{"formula": "Fe5Mo", "sg": "F-43m", "xc": "DFT-r2SCAN", "PDOS(EF) of molybdenum 4d orbitals per eV per atom of Mo": 1.37, "PDOS(EF) of iron 3d orbitals per eV per atom of Fe": 0.90}
{"formula": "YSb2", "sg": "C2/m", "xc": "r2SCAN+rVV10", "PDOS(EF) of yttrium 4d orbitals per eV per atom of Y": 0.17, "PDOS(EF) of antimony 5s orbitals per eV per atom of Sb": 0.025, "PDOS(EF) of antimony 5p orbitals per eV per atom of Sb": 0.28}